When Cd4Zn3S5Te2 (space group R3m) (biaxially strained by -1% in the (0001) plane) is calculated with Stillinger-Weber (force field) (remark: without LO-TO splitting), the top zone-centre optical mode is 437 cm^-1.

We ran HSE06 on MnRh2Al3 (space group P4/mmm) (+1.5% biaxial strain in (001), no Poisson relaxation) (remark: without LO-TO splitting) and found that its top zone-centre optical mode is 377 cm^-1.

We ran r2SCAN+SOC on MoRu3Si4 (space group R3) and found that its formation energy per atom is -0.54 eV per atom.

When NbCu2Pt (space group P4/mmm) (on the lattice of NbRu2Pt) is calculated with PBEsol, the ρ_0λ within the basal plane is 6.002 10⁻¹⁶ Ω m² and the ρ_0 × λ (∥ c) is 9.681 10⁻¹⁶ Ω m².

When RbTlCuAuI4 (space group C2) is calculated with HSE06 (remark: without LO-TO splitting), the top zone-centre optical mode is 242 cm^-1.

When Hf3N4 (space group R-3m) is calculated with PBEsol (remark: doubtful), the c-axis κ_lat at 300 K is 6.597 W/mK.

When Na2Mg2AsSb (space group P4mm) is calculated with PBEsol, the lowest optical phonon frequency at Γ (imaginary shown as negative) is 74.08 cm^-1.

When NiSnGe (space group F-43m) is calculated with optB88-vdW, the lowest optical phonon frequency at Γ (imaginary shown as negative) is 141.8 cm^-1.